Simulation summary

RPBE gives interfacial diffusion of Zn at the Ru(0001)/TiN(111) coincidence interface with Ti-terminated TiN (matched at 16:13 surface cells, rotated by 13.9°, TiN strained by 0.3% and 0.3%) (remark: the same calculation in r2SCAN missed its lab check; an idealized interface) a ΔE_sub of Zn relative to the most stable Zn state there of 0.00 eV and an energy of the Zn–vacancy complex on Ru sites above the most stable Zn configuration there of 1.39 eV.
GGA-PBEsol predicts that Zn diffusion along the coincidence interface of Rh(111) with Al-terminated α-Al2O3(0001) (matched at 3:1 surface cells, rotated by 30°, Al2O3 strained by -2.2% and -2.2%) (remark: the same calculation in r2SCAN missed its lab check; an idealized interface; the cell's two interfaces act on each other across the thin layer) has a ΔE_sub of Zn relative to the most stable Zn state there of 0.00 eV and an energy of the Zn–vacancy complex on Rh sites above the most stable Zn configuration there of 0.48 eV.